Calculated properties

The (100) surface of RuIr5 [C2/m] (4.4 Å film) was studied in DFT-r2SCAN, where its DOS within ~0.2 eV of E_F equals 1.274 states/eV per atom.
the NiRuSi4(101) surface [P4/mmm, tetragonal] (12.7 Å film) was studied in DFT-PBEsol (remark: doubtful: the cells may differ in a second way, such as a distortion that only some of them made, so their differences needn't come from the stated change), where its DOS within ~0.2 eV of E_F equals 0.327 states/eV per atom.
the fcc ruthenium(001) surface (3.7 Å film) was studied in DFT (LDA) (remark: doubtful), where its DOS within ~0.2 eV of E_F equals 1.850 states/eV per atom.
the Al2V3TiC2(11-20) surface [P3m1, trigonal] (4.4 Å film) was studied in DFT-r2SCAN, where its DOS within ~0.2 eV of E_F equals 0.446 states/eV per atom.
the ordered Hf0.5Zr0.5(11-20) surface [P-6m2, hexagonal] (9.5 Å film) was studied in DFT-PBE (remark: doubtful), where its DOS within ~0.2 eV of E_F equals 0.852 states/eV per atom.
the dizirconium silicide(101) surface [I4/mcm, tetragonal] (4.1 Å film) was studied in DFT-PBEsol, where its DOS within ~0.2 eV of E_F equals 1.059 states/eV per atom.
Within PBE+D3, the AlAg(10-11) surface [R-3m, rhombohedral] (7.7 Å film) (remark: doubtful) is found to have a DOS within ~0.2 eV of E_F of 0.357 states/eV per atom.
HfVS4 [P2/m] was studied in DFT (LDA), where its DOS within ~0.2 eV of E_F equals 0.556 states/eV per atom, its spin polarization ratio near the Fermi energy equals 59.72 % and its maximum local spin moment equals 0.840 μ_B.